Task: estimate the rev-vdW-DF2 result for the reaction H2O2* → 2 OH* on Ir(111) precovered with 1.9 hfac per nm² (1.61 nm² cell, hfac: hexafluoroacetylacetonate) (remark: this method missed its lab check on clean surfaces' barriers; the layer rearranges into a higher form than its reference, and a lower one may exist; the saddle has no imaginary mode on a rigid slab; the saddle is mainly another motion than the bond's breaking).
Answer: reverse activation barrier from the separately adsorbed products 2.31 eV